DFT results

formula, symmetry, case, measured, theory, calculated band gap [eV]
CdS, R3m, "(11-20) surface, 10.3 Å film", bulk CdS (P63mc): band gap 2.4 eV (295 K), HSE, 2.65